First-principles data

Crystal & Space group & Functional & Result \\
\hline
Tl2MnI6O18 & R-3 & PBE+U & formation energy -1.0 eV/atom \\
Au7Pd & Fm-3m & PBE & lowest optical phonon at the zone centre (negative if imaginary) 55.44 cm⁻¹ \\